methylated amorphous SiO2 (a model of SiOCH), with 2.8 Si-CH3 and 1.4 OH per nm², reaction O-H* + SiH2I2 → O-SiH2I* + HI at a full inhibitor layer of (dimethylamino)trimethylsilane (bound by SiMe3(NMe2) + H* → SiC3H9* + C2H7N; 0.7 per nm²), 1.45 nm² cell, gas at 10 Pa | transition-state theory on r2SCAN+rVV10 (remark: not checked against measurements; one patch of a glass that a learned potential made; the slab may have a lower form; with estimated vibrations) | log10 of the net rate per site in s⁻¹, ignoring competing reactions (250 °C) -9.6 | log10 of the net rate per site in s⁻¹, ignoring competing reactions (400 °C) -7.7 | log10 of the net rate per site in s⁻¹, ignoring competing reactions (550 °C) -6.5